Task: estimate the DFT (PBEsol) result for FeNi6 (space group Immm, no. 71).
Answer: near-Fermi-level density of states (DOS, window half-width ≈ 0.4 eV) 1.271 states/eV per atom, spin polarization around the Fermi energy -55.79 % and max. atomic spin moment ms 2.614 Bohr magnetons